G0W0@ωB97X-D3(BJ)//ωB97X-D3(BJ) run on gaseous PtCl2(CO), name: carbonyldichloroplatinum (remark: not checked against measurements) finished: ionisation energy of occupied level 13, counted from the highest, degenerate levels grouped = 24.7 eV, ionisation energy of occupied level 14, counted from the highest, degenerate levels grouped = 36.8 eV
G0W0@ωB97X-D3(BJ)//ωB97X-D3(BJ) run on gaseous WHEt5, name: pentaethylhydridotungsten (remark: not checked against measurements) finished: ionisation energy of occupied level 13, counted from the highest, degenerate levels grouped = 14.4 eV, ionisation energy of occupied level 14, counted from the highest, degenerate levels grouped = 14.7 eV, ionisation energy of occupied level 15, counted from the highest, degenerate levels grouped = 15.2 eV, ionisation energy of occupied level 16, counted from the highest, degenerate levels grouped = 15.8 eV, ionisation energy of occupied level 17, counted from the highest, degenerate levels grouped = 19.6 eV, ionisation energy of occupied level 18, counted from the highest, degenerate levels grouped = 19.9 eV
G0W0@ωB97X-D3(BJ)//ωB97X-D3(BJ) run on gaseous FeH(CO)3, name: tricarbonylhydridoiron (remark: not checked against measurements) finished: ionisation energy of occupied level 13, counted from the highest, degenerate levels grouped = 16.7 eV, ionisation energy of occupied level 14, counted from the highest, degenerate levels grouped = 19.1 eV, ionisation energy of occupied level 15, counted from the highest, degenerate levels grouped = 19.5 eV, ionisation energy of occupied level 16, counted from the highest, degenerate levels grouped = 35.1 eV
G0W0@ωB97X-D3(BJ)//ωB97X-D3(BJ) run on gaseous IrOI2, name: diiodooxoiridium (remark: not checked against measurements) finished: ionisation energy of occupied level 13, counted from the highest, degenerate levels grouped = 13.2 eV, ionisation energy of occupied level 14, counted from the highest, degenerate levels grouped = 13.7 eV, ionisation energy of occupied level 15, counted from the highest, degenerate levels grouped = 14.8 eV, ionisation energy of occupied level 16, counted from the highest, degenerate levels grouped = 15.1 eV, ionisation energy of occupied level 17, counted from the highest, degenerate levels grouped = 15.3 eV, ionisation energy of occupied level 18, counted from the highest, degenerate levels grouped = 15.3 eV
G0W0@ωB97X-D3(BJ)//ωB97X-D3(BJ) run on gaseous Ir(C5Me5)(C2H4)2, name: bis(ethylene)(pentamethylcyclopentadienyl)iridium (remark: not checked against measurements) finished: ionisation energy of occupied level 13, counted from the highest, degenerate levels grouped = 13.4 eV, ionisation energy of occupied level 14, counted from the highest, degenerate levels grouped = 14.0 eV, ionisation energy of occupied level 15, counted from the highest, degenerate levels grouped = 14.6 eV, ionisation energy of occupied level 16, counted from the highest, degenerate levels grouped = 14.8 eV, ionisation energy of occupied level 17, counted from the highest, degenerate levels grouped = 15.0 eV, ionisation energy of occupied level 18, counted from the highest, degenerate levels grouped = 15.7 eV
G0W0@ωB97X-D3(BJ)//ωB97X-D3(BJ) run on gaseous NO3, name: the neutral radical of the nitrato ligand (remark: not checked against measurements) finished: ionisation energy of occupied level 13, counted from the highest, degenerate levels grouped = 35.1 eV
G0W0@ωB97X-D3(BJ)//ωB97X-D3(BJ) run on gaseous Ta(tBu)Cl4, name: (tert-butyl)tetrachlorotantalum (remark: not checked against measurements) finished: ionisation energy of occupied level 13, counted from the highest, degenerate levels grouped = 16.3 eV, ionisation energy of occupied level 14, counted from the highest, degenerate levels grouped = 18.6 eV, ionisation energy of occupied level 15, counted from the highest, degenerate levels grouped = 22.8 eV, ionisation energy of occupied level 16, counted from the highest, degenerate levels grouped = 24.5 eV, ionisation energy of occupied level 17, counted from the highest, degenerate levels grouped = 25.5 eV, ionisation energy of occupied level 18, counted from the highest, degenerate levels grouped = 25.7 eV
G0W0@ωB97X-D3(BJ)//ωB97X-D3(BJ) run on gaseous Rh(MeCp)(CO), name: carbonyl(methylcyclopentadienyl)rhodium (remark: not checked against measurements; a ground state's spin is unsure) finished: ionisation energy of occupied level 13, counted from the highest, degenerate levels grouped = 14.9 eV, ionisation energy of occupied level 14, counted from the highest, degenerate levels grouped = 15.2 eV, ionisation energy of occupied level 15, counted from the highest, degenerate levels grouped = 17.0 eV, ionisation energy of occupied level 16, counted from the highest, degenerate levels grouped = 18.1 eV, ionisation energy of occupied level 17, counted from the highest, degenerate levels grouped = 18.2 eV, ionisation energy of occupied level 18, counted from the highest, degenerate levels grouped = 21.5 eV